* wurtzite GaN, As_{N} center, neutral: r2SCAN meta-GGA distance from As to Ga (the 3 nearest Ga) 2.25 Å, stretching force constant between As and Ga (the 3 nearest Ga) 13.0 eV/Å², distance from As to Ga (the 4th nearest Ga) 2.26 Å, stretching force constant between As and Ga (the 4th nearest Ga) 12.1 eV/Å²